bare θ-TaN(0001), ending in Ta, surface Ta atom (bonded to 3 N, and to 2 O of the adsorbate; level with the adsorbate-free surface's top heavy atom) beside reacted hexafluoroacetylacetone (enol) (split into C5HF6O2 (on Ta) and H (on Ta)), coverage 1.12 per nm² | PBEsol ΔSCF on r2SCAN+rVV10 geometries (remark: its lab check passed, but had no case like this; the surface is metastable, as it has a lower form; its calibration, in a metal, may not carry over; other products may be lower) | E$_B$(Ta 4f7/2) (E$_F$ = 0, calibrated to one experimental line): 23.26 eV